DFT results

Q: What does DFT (r2SCAN) give for orthorhombic K30CdO16 [#69]?
A: The magnetization M is 0.0 μ_B/atom.